Calculated properties

With DFT (PBEsol), we obtain for a neutral V_Bi center in trigonal Zr6RuBi2 (P31m, No. 157) (27-atom cell, from the pure elements) a defect formation energy of 3.53 eV.